First-principles data

Formula, Symmetry, System, Theory, Remark, Substitution energy [eV]
tetragonal CdGa2GeN4, "I-4, No. 82", "silver-for-cadmium substitution (Ag_{Cd}), +1.5% biaxial strain in the (001) plane, 1/4 doping", r²SCAN, doubtful: it includes the strain energy of another functional's geometry, 2.32
trigonal ordered Hf0.5Zr0.5Se2, "P-3m1, No. 164", "phosphorus-for-selenium substitution (P_{Se}) (site 4 of 4), on 1 of 24 sublattice sites", PBE+D3(BJ), -, 1.79
In2S3, R-3c, "Ge substituting for In, 1 in 12", PW91, doubtful: it includes the strain energy of another functional's geometry, 1.31
orthorhombic ordered TiSi0.75Ge0.25, "Fmmm, No. 69", "nickel-for-germanium substitution (Ni_{Ge}), on 1 of 4 sublattice sites", vdW-DF-cx, doubtful: it includes the strain energy of another functional's geometry, -0.41
cubic ordered CdTe0.75Se0.25, "P-43m, No. 215", "phosphorus-for-selenium substitution (P_{Se}), on 1 of 4 sublattice sites", MACE-MPA-0 (machine-learned potential), -, 1.09
monoclinic ordered TaW0.5Mo0.5C2, "C2, No. 5", "sulfur-for-carbon substitution (S_{C}) (next to 2 Mo, 3 Ta and 1 W), on 1 of 12 sublattice sites", GGA-PBE, doubtful: it includes the strain energy of another functional's geometry, -0.93
zinc-blende GaSb, F-43m, "Hg substituting for Ga, 1 in 16", GGA-PBEsol, -, 0.56
rhombohedral ZrNbC2, "R-3m, No. 166", "titanium-for-niobium substitution (Ti_{Nb}), on 1 of 7 sublattice sites", r²SCAN, -, -0.46